First-principles data

[HSE06] tetragonal Sr16Y7ScTa8O48 in I4/m: computed band gap = 5.35 eV
[r2SCAN+rVV10] triclinic Hg3Cd8TcTe12 in P1: energy of formation = -0.31 eV/atom
[r2SCAN+U] triclinic Ba16Co15TiO48 in P-1 (remark: the magnetic order is undecided): net moment = 0.04 μB/atom
[r2SCAN] tetragonal YNbSi in P4/nmm: net moment = 0.22 μB/atom
[HSE06] Zn4TeSe3 in R3m: computed least direct gap = 1.48 eV
[r2SCAN] W3Re in Pm-3n: shear modulus = 153 GPa, Young's modulus = 398 GPa
[r2SCAN] tetragonal TmPaO4 in P4/mmm: density = 10.26 g/cm³, energy above competing phases = -146 meV/atom
[r2SCAN] rhombohedral Gd7Sc8OsO16 in R3m (remark: the magnetic order is undecided): largest atomic moment = 6.87 μB, magnetisation = 0.00 T
[r2SCAN+rVV10] tetragonal LiUF5 in I41/a, (110) facet: surface energy = 0.54 J/m2
[r2SCAN+rVV10] crednerite (CuMnO2): energy of formation = -1.55 eV/atom
[the study of a defect (r2SCAN, against HSE06's band edges, with one trapped carrier's self-interaction removed)] rock-salt MgS, Na-for-Mg substitution: defect's formation energy in mid-gap, under the growth that favours it = -0.44 eV
[r2SCAN] trigonal Ti3Mn2Au in P-3m1: bulk modulus = 100 GPa
[r2SCAN] tetragonal Pt5GaP in P4/mmm, (113) facet: work function = 5.39 eV
[r2SCAN+rVV10] Tl9HoTe6 in I4/m, (121) surface (remark: perhaps lowered by a distortion): surface energy = 0.37 J/m2
[r2SCAN+rVV10] orthorhombic BaCa2Au4 in Immm: energy of formation = -0.79 eV/atom
[r2SCAN] orthorhombic Ba2Sc2O5 in Pbam, neutral vacant O site, in the oxygen-rich limit: defect formation energy = 6.47 eV
[r2SCAN] B2 HfCo in Pm-3m: density = 12.39 g/cm³, cohesive energy = 5.96 eV/atom, states at Fermi level = 0.38 per eV per atom
[r2SCAN+U] Ti3O5 in Cmcm: net moment = 0.00 μB/atom
[HSE06] NaCuO in I4/mmm: net moment = 0.00 μB/atom
[r2SCAN] cubic Zr3AlC4 in Pm-3m: net moment = 0.00 μB/atom
[r2SCAN+D4] AuGeTe in P-3m1, (01-13) surface (remark: perhaps lowered by a distortion): surface energy = 0.14 J/m2
[r2SCAN] cubic NbN in Fm-3m, neutral vacant N site, in the nitrogen-rich limit: defect formation energy = 0.65 eV
[HSE06] orthorhombic Ag2SnTe2Se in Cmc21: computed least direct gap = 0.54 eV, computed band gap with spin-orbit coupling = 0.37 eV
[r2SCANh] triclinic Zn4Ti5SnO16 in P1, spin polarization neglected: computed least direct gap = 3.87 eV, density = 5.05 g/cm³